DFT results

Compound; Space group; System; Method; Remark; Result
CoSi2; Fm-3m; fluorite-type structure, under a constant hydrostatic tension of 2 GPa, in tension along [111], other stresses relaxed, stress and strain counted from the hydrostatic state; r2SCAN meta-GGA; "the structure may change to another form before the highest stress; past the first instability in r2SCAN"; "true tensile stress σ at ε = 25% 33.4 GPa; true tensile stress σ at ε = 27.5% 35.1 GPa; true tensile stress σ at ε = 30% 36.5 GPa; true tensile stress σ at ε = 32.5% 37.2 GPa; true tensile stress σ at ε = 35% 37.0 GPa; true tensile stress σ at ε = 37.5% 35.4 GPa"
free-standing 2H-MoS2 monolayer containing Fe_Mo beside V_S; -; -; HSE06 hybrid DFT; such values missed their lab check; "ε(0/+) − Ev 0.34 eV; Ec − ε(0/+) 1.89 eV; defect level ε(+1/0) with respect to the vacuum level -6.04 eV; ε(-/0) − Ev 1.51 eV; Ec − ε(-/0) 0.71 eV; defect level ε(0/-1) with respect to the vacuum level -4.87 eV"
gaseous ZnMe(nBu); -; name: butyl(methyl)zinc; ωB97X-D3(BJ); -; "shortest center-to-ligand Zn-C distance 1.945 angstrom; max. central atom-ligand distance d(Zn-C) 1.955 angstrom; angle subtended at Zn by two C atoms 180 degrees"
beta-silicon nitride; P6_3/m, No. 176; cadmium incorporated on the silicon sublattice (CdSi), charge -2, atom: N with 2 Si at 1.63 to 1.64 Å and 1 Cd at 2.07 Å, 2.1 Å from the defect; r2SCAN ΔSCF; such values missed their lab check; "N 1s XPS chemical shift vs. the equivalent site in the defect-free crystal -2.63 eV; N 1s XPS chemical shift vs. the mean of all nitrogen sites in the defect-free crystal -2.53 eV; initial-state component of the nitrogen 1s XPS chemical shift, referenced to the same crystallographic site in the defect-free host -2.46 eV; final-state contribution to the N 1s core-level shift relative to the same site in the perfect crystal -0.17 eV"